First-principles data

Compound; System; Method; Remark; Isotropic hf interaction constant a of ⁶⁹Ga [MHz]; Anisotropic part (A∥ − a_iso)/2 of the ⁶⁹Ga hyperfine interaction [MHz]
wurtzite GaN; manganese on the gallium site, charge 0, spin 2, about C3v symmetry, nucleus: Ga with 4 N at 1.95 to 1.96 Å, 3.17 Å from the atom with the most spin, mean of 3 alike; DD-PBE0 on HSE06 geometries; the isotropic part lacks core polarization; 6.93; 0.56